{"formula": "CaMn2As2", "sg": "No. 139", "xc": "DFT (r2SCAN)", "volume [Å³ per atom]": 20}
{"formula": "PbHfO3", "sg": "No. 46", "xc": "r2SCAN, averaged at 300 K", "mean hole mass [mₑ]": 0.76}
{"formula": "antiperovskite Sc3InB", "sg": "No. 221", "xc": "DFT (r2SCAN)", "density [g/cm³]": 4.22, "energy above competing phases [meV/atom]": 82, "cohesive energy [eV/atom]": 4.62, "states at Fermi level [per eV per atom]": 0.83}
{"formula": "ordered Sr0.5Ca0.5As", "sg": "No. 189", "xc": "r2SCAN+rVV10", "density [g/cm³]": 4.07, "energy above competing phases [meV/atom]": 0, "cohesive energy [eV/atom]": 3.86}